Calculated properties

r²SCAN gives tetragonal La2RuRh3Sb4 [P-4m2, No. 115] a 450 nm reflectance of 39 %, a 550 nm reflectance of 47 %, a 633 nm reflectance of 51 % and a 650 nm reflectance of 52 %.
r²SCAN predicts that Mg2Pd3Cu2 [C2/m] has a Cu NQCC (absolute value) of 4.45 MHz and a highest-frequency Cu NQR line of 2.28 MHz.
r²SCAN predicts that Rb3Na2NpF9 [P-3m1] has a formation enthalpy of -3.31 eV/atom.
r²SCAN gives BaPt5Ga3 [Cmcm] a Ba 5p orbital occupancy per atom of 5.9, a band center ε_5p − E_F of occupied Ba states of -13.39 eV, a Pt 5d orbital occupancy per atom of 9.0, a band center ε_5d − E_F of occupied Pt states of -3.25 eV, a Ga 4s orbital occupancy per atom of 1.3 and a band center ε_4s − E_F of occupied Ga states of -7.00 eV.
r²SCAN predicts that cubic Ti6PtAu [Pm-3, No. 200] has a Ti 3d PDOS at E_F (states/eV/Ti atom) of 0.83, a Pt 5d PDOS at E_F (states/eV/Pt atom) of 0.15 and an Au 5d PDOS at E_F (states/eV/Au atom) of 0.093.
r²SCAN gives V2GaSn2 [Cmce] a ρ × λ (worst axis) of 158 ×10⁻¹⁶ Ω m².
r2SCAN+rVV10 predicts that tetragonal Sr4PSe2Cl [I4/mmm, No. 139] has a cell volume per atom of 29.8 A^3/atom.
r²SCAN predicts that hexagonal Mg5Rh2 [P63/mmc, No. 194] has a plasma energy ħω_p of 3.80 eV, a root-mean-square Fermi velocity of 5.47 ×10⁵ m/s, a ρ_0λ product of 20.7 ×10⁻¹⁶ Ω m², an ω_p,min of 3.09 eV, a Drude plasma energy (maximum over directions) of 4.93 eV and a ρλ product along the best axis of 13.7 ×10⁻¹⁶ Ω m².